DFT results

At the r2SCAN+rVV10 level, 2H-MoTe₂ (P63/mmc) with a substitutional S_Te density of 2.6×10²⁰ cm⁻³ (1% of the Te sublattice) (bulk layered host, neutral dopants in periodic supercell geometry, lattice parameters held at undoped r2SCAN+rVV10 values, site sym. 3m) (remark: not checked against measurements) shows an interatomic distance from S averaged over its first nearest neighbors (1NN) of 2.418 Å, a S off-center displacement of 0.40 Å and an average nearest-neighbor distance of the replaced atom in the undoped crystal of 2.722 Å.